First-principles data

cubic YRuZn4 (space group #216); rVV10; atomic volume 16 Å3/atom
TiPt2CoGe2 (space group P-6m2), at 6 GPa; DFT-r2SCAN (remark: doubtful); atomic volume 14 Å3/atom